First-principles data

Compound	Symmetry	Case	Theory	Remark	Result
zirconium chloride ZrCl2	Fmm2, #42	-	AK13	-	calculated smallest direct gap 1.553 eV
AuZnAs	P63mc	-	PET-OMat-S (machine-learned potential)	-	volume 21.3 Å³ per atom
ordered Cs0.5Na0.5Br	P4/nmm, #129	(001) biaxial strain, ε = +0.75%	r²SCAN	doubtful: the cell isn't fully relaxed	electron effective mass 0.37 electron masses
C2H8FN4O4P	Cc, #9	-2.4% strain along [001], no Poisson relaxation	HSE06+D3	-	calculated band gap 6.64 eV